First-principles data

[HSE06] InAl3B2Sb6 in No. 156: calculated E_g = 0.00 eV
[PBEsol+D4] RbKMgH4 in I4mm, at 20 GPa: calculated E_g = 3.48 eV
[HSE06] W2TaSi2C5 in No. 156: calculated E_g = 0.00 eV
[HSE06] intermetallic ZrAlZn in No. 107: calculated E_g = 0.00 eV